bare W(110), reaction AlMe3 → C3H8Al* + H* (by C-H scission; AlMe3 = trimethylaluminium) at a full inhibitor layer of butanethiol (bound by BuSH → C4H9S* + ½ H2; 6.1 per nm²), 1.48 nm² cell
functional: r2SCAN+rVV10
remark: the inhibitors move aside, over an unknown barrier
transition-state Bader charge of the reacting W atom: 0.20 e
transition-state Bader charge of the reacting C atom: -0.89 e
transition-state Bader charge of the reacting H atom: -0.12 e